{"compound": "low-density amorphous InGaZnO4 (5.24 g/cm³)", "system": "In atom (neighbours O at 2.02, 2.08, 2.12 and 2.15 Å; nearest metal Zn at 3.28 Å; 6.05 Å from the defect) at an O vacancy (charge +1; the missing O was bonded to 1 In, 1 Ga and 1 Zn; nearest metals In at 1.8 Å, Zn at 2.1 Å, Ga at 2.8 Å, In at 3.0 Å and Ga at 3.3 Å)", "method": "r2SCAN", "remark": "a learned potential made the glass; this form is never the stable one in HSE06", "s contribution to the local spin moment in the PAW sphere [electrons]": 0.001, "p-electron spin moment of the atom within its PAW sphere [electrons]": 0.000, "d-orbital spin population in the atom's PAW sphere [electrons]": 0.000}